r²SCAN+rVV10 run on a-SiO2 with OH:Si = 1:6 (Si36O75H6 cell), reaction Si-OH + H2S → Si-SH + H2O of one molecule with one Si-OH bond, at one 1.62 Å bond picked for a low product, with the attacked Si bonded to 4 O, and the leaving O to 1 H and 1 Si at an angle of 118° to the bond (remark: this method missed its lab check on reaction energies; the glass is a bond-switching model) finished: ΔG of reaction with the byproduct outgassed at 25 °C, 1 bar per gas = 0.60 eV, ΔG of reaction with the byproduct outgassed at 400 °C, 1 bar per gas = 0.61 eV, ΔG of reaction with the byproduct outgassed at 900 °C, 1 bar per gas = 0.61 eV
r²SCAN+rVV10 run on amorphous phase of As2Se3, reaction Se-Se + HCl → Se-Cl + H-Se of one molecule with one Se-Se bond, at one 2.35 Å bond picked as typical, with the attacked Se bonded to 1 Se and 1 As, and the leaving Se to 1 Se and 1 As at an angle of 103° to the bond (remark: this method missed its lab check on reaction energies; a learned potential made the glass) finished: reaction free energy (25 °C, 1 bar of each gas) = 1.50 eV, reaction free energy (400 °C, 1 bar of each gas) = 2.03 eV, reaction free energy (900 °C, 1 bar of each gas) = 2.70 eV
r²SCAN+rVV10 run on a-SiC:H with 42 at.% H (modeled as Si40C44H60), reaction Si-Si + CH3OH → Si-OCH3 + H-Si of one molecule with one Si-Si bond, at one 2.47 Å bond picked as typical, with the attacked Si bonded to 3 C and 1 Si, and the leaving Si to 3 C and 1 Si at angles of 101°, 110° and 119° to the bond (remark: this method missed its lab check on reaction energies; the glass is a bond-switching model) finished: reaction free energy (25 °C, 1 bar of each gas) = 1.09 eV, reaction free energy (400 °C, 1 bar of each gas) = 1.87 eV, reaction free energy (900 °C, 1 bar of each gas) = 2.87 eV